Within DFT (PBE), the (101) surface of RuNi in P4/mmm (4.2 Å film) is found to have a surface formation energy of 1.94 J/m2. Within PW91, CdHgSeTe (11-20) in R3m, #160 (slab thickness = 4.6 Å) is found to have a surface formation energy of 0.21 J/m2. Si2CGe (11-20) in R3m, #160 (slab thickness = 5.2 Å) was studied in revPBE (remark: doubtful: it includes the strain energy of another functional's geometry), where its surface formation energy equals 0.52 J/m2. Within PET-MAD-S 1.6 (machine-learned potential), TaNbRu2 (110) in P4/mmm, #123 (slab thickness = 6.4 Å) is found to have a surface formation energy of 2.68 J/m2. PtAuSn2 (11-20) in P-3m1, #164 (slab thickness = 4.3 Å) was studied in PET-OMAD-S (machine-learned potential), where its surface formation energy equals 0.79 J/m2. Within MEAM (force field), the (10-10) surface of CoCu in P63/mmc (6.4 Å film) is found to have a surface formation energy of 1.56 J/m2. NaCl-type scandium monobismuthide (001) (slab thickness = 8.9 Å) was studied in PET-OMat-S (machine-learned potential), where its surface formation energy equals 0.47 J/m2. The (111) face of auricupride (AuCu3) (slab thickness = 4.3 Å) was studied in EAM (force field), where its surface formation energy equals 1.32 J/m2.